{"formula": "TiSiC2", "sg": "P3m1, No. 156", "case": "(11-20) surface, 4.9 Å film", "xc": "PBEsol", "ionization potential (IP) [eV]": 4.31}
{"formula": "ordered Mg0.5Zn0.5Te", "sg": "P3m1, No. 156", "case": "(11-20) surface, 4.4 Å film", "xc": "HSE06@PBE", "theoretical minimum direct band gap [eV]": 3.605}
{"formula": "NbVSn2O8", "sg": "Immm, No. 71", "xc": "r2SCAN", "mass density [g cm⁻³]": 6.040, "average nearest-neighbour interatomic distance [angstrom]": 1.995, "unit-cell edge length a [angstrom]": 6.243, "unit-cell parameter b [angstrom]": 6.669, "c-axis length [angstrom]": 6.725, "average nearest-neighbor distance around Sn (CN = 6) [angstrom]": 2.063}
{"formula": "C54 RuAl2", "case": "Co substituting for Ru (Co_Ru), 1 in 8", "xc": "PBE", "unit-cell edge length a [angstrom]": 4.727, "unit-cell parameter b [angstrom]": 8.032, "c-axis length [angstrom]": 8.823, "average nearest-neighbor distance at the 10-coordinate dopant site [angstrom]": 2.639, "relative change in mean atomic volume [%]": -0.618}
{"formula": "face-centered cubic Ir", "xc": "PBEsol", "density of states within about 0.4 eV of the Fermi energy [states/eV per atom]": 0.989}
{"formula": "Ta3Hf2MnSb2", "sg": "Pm, No. 6", "xc": "PBE", "average nearest-neighbor distance around Mn (CN = 2) [angstrom]": 2.610, "average nearest-neighbor distance around Hf (CN = 2) [angstrom]": 2.651}
{"formula": "InGa3AlP5", "sg": "R3m", "xc": "PET-OMat-S (machine-learned potential)", "remark": "without LO-TO splitting", "highest phonon wavenumber at q = 0 (without LO–TO splitting) [1/cm]": 438}
{"formula": "trigonal LiNbO3", "case": "Mo substituting for Nb (Mo_Nb), 1 in 8", "xc": "PBEsol", "unit-cell edge length a [angstrom]": 5.129, "c-axis length [angstrom]": 13.78, "average nearest-neighbor distance at the 6-coordinate dopant site [angstrom]": 1.955, "relative change in mean atomic volume [%]": -0.424}
{"formula": "ordered AlP0.5As0.5", "sg": "P3m1, No. 156", "case": "(11-20) surface, 11.9 Å film", "xc": "PBEsol", "E_vac − E_CBM [eV]": 3.96}
{"formula": "SnPtS2Se2", "case": "sheet", "xc": "LDA", "theoretical bandgap [eV]": 0.66}
{"formula": "ordered Ba0.25Sr0.25Ca0.5NbO3", "sg": "I4mm, No. 107", "xc": "SevenNet-l3i5 (machine-learned potential)", "highest phonon frequency at q = 0 for the cell used in the calculation [1/cm]": 633.2}
{"formula": "PbCdTe2", "sg": "R3m, No. 160", "case": "2D form, 1 layer", "xc": "PBE+D3(BJ)", "average nearest-neighbour interatomic distance [angstrom]": 2.884, "geometric thickness (center to center of the outermost atoms) [angstrom]": 5.403, "unit-cell edge length a [angstrom]": 4.531}
{"formula": "CaCo2As2", "sg": "I4/mmm", "case": "Cu substituting for Co, 25% Cu", "xc": "r2SCAN", "density of states within about 0.4 eV of the Fermi energy [states/eV per atom]": 0.473, "spin polarization near the Fermi level [%]": -15.45, "net spin magnetisation per cell [μ_B]": 2.822, "max. atomic spin moment ms [μ_B]": 0.983}
{"formula": "InGa2Al2As5", "sg": "I-4m2", "case": "(100) surface, 4.1 Å film", "xc": "PBEsol", "average nearest-neighbour interatomic distance [angstrom]": 2.423, "height difference between the highest and lowest nuclei in the film [angstrom]": 3.149, "minimum nearest-neighbour distance [angstrom]": 2.393}
{"formula": "Ca2Si2As3Br3", "sg": "Cm, No. 8", "xc": "LDA", "remark": "doubtful: it includes the strain energy of another functional's geometry", "formation enthalpy [eV per atom]": -0.78}
{"formula": "O3-NaFeO2", "case": "As substituting for O (As_O), 1 in 14", "xc": "HSE06", "remark": "not the ground state", "net spin magnetisation per cell [μ_B]": 30, "max. atomic spin moment ms [μ_B]": 4.045}